Calculated properties

Within AM05, Al2InGaAsSb3 (space group Amm2) is found to have a Hill-averaged shear modulus G_H of 27.23 GPa, a Hill-averaged Young's modulus of 69.10 GPa, a VRH Poisson's ratio of 0.269, an empirical-model Hv of 4.112 GPa, a polycrystalline longitudinal sound velocity of 4.211 km/s and a transverse acoustic velocity v_T in polycrystalline form of 2.369 km/s.
Within PET-OMat-S (machine-learned potential), MgTiNi₂ (space group Fm3̄m) is found to have a Hill-averaged shear modulus G_H of 50.38 GPa, a Hill-averaged Young's modulus of 133.2 GPa, a second-order elastic constant C11 of 167.3 GPa, a second-order elastic constant C12 of 103.7 GPa, a second-order elastic constant C44 of 68.57 GPa and a VRH Poisson's ratio of 0.322.
Within MACE-MPA-0 (machine-learned potential), NbAu₆Ga (space group P4/mmm) is found to have a Hill-averaged shear modulus G_H of 15.24 GPa, a Hill-averaged Young's modulus of 43.99 GPa, a second-order elastic constant C11 of 149.2 GPa, a second-order elastic constant C12 of 120.6 GPa, a second-order elastic constant C13 of 123.4 GPa and a second-order elastic constant C33 of 137.3 GPa.
Within MACE-MPA-0+D3(BJ) (machine-learned potential), LuSbBr6 (space group C2) is found to have a Hill-averaged shear modulus G_H of 5.79 GPa, a Hill-averaged Young's modulus of 14.43 GPa and a VRH Poisson's ratio of 0.247.
Mn₃Pd₂ (space group P4/mmm) was studied in PET-OMat-S (machine-learned potential) (remark: not the ground state), where its Hill-averaged shear modulus G_H equals 48.99 GPa, its Hill-averaged Young's modulus equals 130.0 GPa, its second-order elastic constant C11 equals 173.7 GPa, its second-order elastic constant C12 equals 79.83 GPa, its second-order elastic constant C13 equals 114.3 GPa and its second-order elastic constant C33 equals 165.4 GPa.
Within rVV10, Sc₂SiGeS₆ (space group R3) is found to have a Hill-averaged shear modulus G_H of 20.73 GPa, a Hill-averaged Young's modulus of 52.34 GPa, a second-order elastic constant C11 of 114.5 GPa, a second-order elastic constant C12 of 29.08 GPa and a second-order elastic constant C13 of 12.81 GPa.
Within PET-OMat-S (machine-learned potential), B₅PAs₃Sb (space group R3m) is found to have a Hill-averaged shear modulus G_H of 109.7 GPa, a Hill-averaged Young's modulus of 254.3 GPa, a second-order elastic constant C11 of 275.7 GPa, a second-order elastic constant C12 of 51.55 GPa, a second-order elastic constant C13 of 39.88 GPa and a second-order elastic constant C33 of 303.7 GPa.
MgHg₂ZnTe₄ (space group P4̄m2) was studied in PET-OMat-S (machine-learned potential), where its Hill-averaged shear modulus G_H equals 14.52 GPa, its Hill-averaged Young's modulus equals 38.32 GPa, its second-order elastic constant C11 equals 59.17 GPa, its second-order elastic constant C12 equals 17.43 GPa, its second-order elastic constant C13 equals 29.64 GPa and its second-order elastic constant C33 equals 46.39 GPa.